gaseous TaCl4(NEt2), name: tetrachloro(diethylamido)tantalum; r2SCAN-D4//ωB97X-D3(BJ) (remark: not checked against measurements; the ion is at best metastable); ionization energy (adiabatic) 8.10 eV
amorphous In-Ga-Zn-O (In:Ga:Zn = 1:1:2), O atom (bonded to 1 Ga and 3 Zn; 3.89 Å from the defect) at interstitial H (charge -1; as H on metal; nearest metals Zn at 1.7 Å, In at 1.9 Å, Zn at 2.3 Å, Zn at 2.9 Å and Ga at 3.1 Å); r2SCAN meta-GGA (remark: such values missed their lab check; a learned potential made the glass; usually not the lowest form at this charge; includes a lasting rearrangement of the glass); ¹⁷O quadrupole coupling constant (C_Q) -1.12 MHz; quadrupolar asymmetry 0.23
cubic diamond (C), substitutional O impurity paired with the vacancy, charge -2, spin 1, about Cs symmetry, nucleus: C with 4 C at 1.54 to 1.55 Å, 4.42 Å from the atom with the most spin, mean of 2 alike; DD-PBE0 on HSE06 geometries; ¹³C isotropic hyperfine parameter a_iso 13.6 MHz; ¹³C anisotropic hyperfine parameter b (A∥ = a + 2b) 1.70 MHz; Voronoi atomic spin population ρ 0.026 electrons
gaseous CoOBr2⁻, quintet, anion of: dibromooxocobalt; ωB97X-D3(BJ); E_ZPE 0.107 eV
bare amorphous InGaZnO4, reaction H2O → OH* + H* (dissociative adsorption), 1.16 nm² cell; r2SCAN+rVV10 (remark: this method missed its lab check on barriers; one patch of a glass that a learned potential made); reaction barrier with respect to the adsorbed initial state 0.07 eV; E(TS) − E(separated reactants) -1.39 eV; activation barrier for the reverse reaction 0.11 eV
TaRuB (Pmma), r2SCAN structure, axes b < c < a; PBEsol + Boltzmann transport with a constant mean free path (remark: not checked against measurements); transverse ordinary magnetoresistance Δρ/ρ0 (three-axis mean, B × mean free path = 100 T·nm) 2.1 %; transverse ordinary magnetoresistance Δρ/ρ0 (three-axis mean, B × mean free path = 1000 T·nm) 58 %; orbital LMR at B × MFP = 100 T nm (mean of three axes) 0.81 %; orbital LMR at B × MFP = 1000 T nm (mean of three axes) 12 %
MoSi2 (I4/mmm), freestanding 0.45-nm-thick (110)-oriented thin film, 2 atomic layers, 300 K, current along [1-1-1]; PBEsol on rescaled r2SCAN geometries (remark: not checked against measurements); width-normalised Sharvin conductance GSh/W 4.46 G₀/nm; specific ballistic conductance Gb/A 0.765 ×10¹⁵ S/m²; bulk-normalized ballistic conductance per area 4.92; conductivity relative to bulk at the same constant relaxation time 3.05
interstitial H in a non-crystalline In-Ga-Zn mixed oxide (In:Ga:Zn = 2:1:2 by moles of metal), mean over sites; HISS (remark: a learned potential made the glass; not checked against measurements; only 4 of 28 sites gave a value; in r2SCAN it would probably ionise first at some sites; a larger cell would probably lower r2SCAN's barrier at most sites); lowest activation energy for one-step transfer of H from metal to oxygen forming OH, charge -1 1.82 eV
NH2/OH/NH-terminated amorphous Si2N2O (1.7, 3.4 and 3.4 groups/nm², respectively), reaction N-H* + MoCl5 → N-MoCl4* + HCl at a full inhibitor layer of (dimethylamino)trimethylsilane (bound by SiMe3(NMe2) + H* → SiC3H9* + C2H7N; 2.5 per nm²), 1.18 nm² cell, gas at 10 Pa; transition-state theory on r2SCAN+rVV10 (remark: not checked against measurements; its edge-sharing tetrahedra may be unusually reactive; one patch of a glass that a learned potential made; the slab has a lower form; with estimated vibrations); log10 of the net rate per site in s⁻¹ at 250 °C, for this reaction in the absence of competing ones -3.3; log10 of the net rate per site in s⁻¹ at 400 °C, for this reaction in the absence of competing ones -3.2; log10 of the net rate per site in s⁻¹ at 550 °C, for this reaction in the absence of competing ones -3.2
clean Au(111), ordered monolayer of the phosphonic acid C10H6F17O3P (R-PO(OH)2 → RPO3H* + ½ H2, R = 1H,1H,2H,2H-perfluorodecyl), 3.43 molecules per nm², 1 per cell; r2SCAN+rVV10 on rev-vdW-DF2 geometries (remark: this kind of calculation missed its lab check; such changes were mostly too negative; without the herringbone reconstruction); work function change upon coating 1.01 eV
gas-phase ion-pair formation e⁻ + BMe2(NEt2) → BMe(NEt2)⁺ + CH3⁻ + e⁻; r2SCAN-D4//ωB97X-D3(BJ) (remark: not checked against measurements); Eth (thermochemical, 0 K) 9.63 eV
reaction Me-amd* → CH3NC(CH3)NCH2* + H* on Co/Si-terminated CoSi(100), Me-amd: N,N'-dimethylacetamidinate; RPBE//rev-vdW-DF2 (remark: not checked against measurements); ΔrE for separately adsorbed species 0.50 eV
NZr (Fm-3m), neutral N-site vacancy, removed N referred to the pure element; PBEsol on rescaled r2SCAN geometries (remark: not checked against measurements); formation enthalpy 3.35 eV
anatase TiO2 with 2 Nd for Ti and 1 O vacancy in 8 formula units, lowest arrangement found, stress-free; HSE06 on r2SCAN+rVV10 geometries (remark: the same calculation in r2SCAN+rVV10 missed its lab check; the rutile cell is partly reconstructed; the anatase cell is probably only metastable; the anatase cell is partly reconstructed; these methods wrongly put other TiO2 phases below rutile); ΔE vs. rutile -160.8 meV per formula unit
a-Si3N4 with 4.3 NH2/nm² and 4.3 NH/nm², reaction N-H* + Hf(NMe2)4 → N-Hf(NMe2)3* + HNMe2 (Hf(NMe2)4 = tetrakis(dimethylamido)hafnium) at a full inhibitor layer of 1,2,4-triazole (bound by triazole + NH2* → C2H2N3* + NH3; 3.4 per nm²), 1.16 nm² cell, gas at 10 Pa; transition-state theory on optB88-vdW//r2SCAN+rVV10 (remark: not checked against measurements; its edge-sharing tetrahedra may be unusually reactive; no saddle was found; one patch of a glass that a learned potential made; the products lie above the transition state; the slab has a lower form; with estimated vibrations); log10 of the probability of reaction per gas-surface collision at 250 °C -12.0
amorphous HfO2 with 6.7 OH per nm², reaction O-H* + Hf(MeCp)2Me(OMe) → O-Hf(MeCp)2(OMe)* + CH4 (Hf(MeCp)2Me(OMe) = methoxo(methyl)bis(methylcyclopentadienyl)hafnium) at a full inhibitor layer of (dimethylamino)trimethylsilane (bound by SiMe3(NMe2) + H* → SiC3H9* + C2H7N; 2.5 per nm²), less one molecule per cell,, 1.19 nm² cell; r2SCAN+rVV10 (remark: not checked against measurements; a spectator ligand has slipped on or left its metal; an unconfirmed saddle; one patch of a glass that a learned potential made); transition-state energy referenced to the reactants at infinite separation 0.43 eV; reaction barrier from the adsorbed state 1.56 eV; ΔE‡ shift of the TS level by the inhibitor (inhibited − uninhibited, best site on each) 1.05 eV
Si(SiH3)2(OH)-SiH3 + HO2⁻ reaction in water (Si–Si bond oxidation, silicon cluster model), 4 further explicit waters, etchant at 1 mol/L, multistep oxidation; LC-ωPBE-D3(BJ)/SMD//B3LYP-D4 (remark: this method missed its lab check; the change with temperature is unreliable); lg(k/s⁻¹) per bond from Eyring theory at 80 °C and c(etchant) = 1 mol/L 3.8
H-covered Si(110), reaction Si3H8(g) + H* → Si2H5* + SiH4(g) (exchange with a surface group; the molecule's Si atom gives one of its own H atoms to the leaving group, and takes the surface's) at a surface Si atom, 1.25 nm² cell; r2SCAN+rVV10; change in activation energy on including ZPE, with the adsorbed state as the initial state -0.03 eV; zero-point energy correction to the transition-state energy relative to the separated reactants -0.01 eV; ZPE shift of the initial-state adsorption energy (before reaction) 0.03 eV; zero-point vibrational contribution to the energy of reaction, from isolated reactants to isolated products 0.00 eV
a-Ga2O3, O atom (bonded to 3 Ga; 2.93 Å from the defect) at interstitial H (charge +1; as a hydroxyl; nearest metals Ga at 2.3 Å, Ga at 2.6 Å, Ga at 2.7 Å, Ga at 2.8 Å and Ga at 2.9 Å); r2SCAN meta-GGA (remark: not checked against measurements; a learned potential made the glass; includes a lasting rearrangement of the glass; without the cell's charged background, about 0.2 eV higher per unit of positive charge; with the core hole its sign may differ); O 1s binding energy shift in the initial-state approximation, relative to the O mean in the pristine film 0.08 eV; O 1s BE shift (initial state only, same atom, defective minus pristine) 0.44 eV
wurtzite GaN co-doped with Mg (16.7% of cation sites) and Si (16.7% of cation sites), stress-free, one quasi-random Ga32Mg8Si8N48 cell; r2SCAN+rVV10 (remark: not checked against measurements); electromechanical coupling coefficient k_t² 2.5 %
one Ti atom on a perfect, vacancy-free 1T-TiS2 ML sheet (freestanding), where it lands, in a periodic sheet of 48 atoms; r2SCAN+rVV10; E_vac − EF on the atom's side 5.00 eV
gas-phase dissociation SnH2(thf)⁻ (in loosely held pieces) → SnH2⁻ + THF, thf: tetrahydrofuran; ωB97M-V//ωB97X-D3(BJ) (remark: not checked against measurements); ΔE_diss(0 K) 0.30 eV
amorphous In-Ga-Zn-O (In:Ga:Zn = 5:1:3), In atom (bonded to 6 O at 2.13 to 2.34 Å), defect-free, quenched sample 1; LAK on r2SCAN geometries (remark: such values missed their lab check, which had only other elements; a learned potential made the glass); ¹¹⁵In NMR quadrupolar coupling parameter C_Q -163 MHz
polar o-HfO2 with 6.25% of the cations replaced by Ce, (001) film at -3% biaxial strain, one quasi-random Hf30Ce2O64 cell; r2SCAN+rVV10; volumetric mass density 10.698 g/cc; effective polar-mode frequency 328 cm-1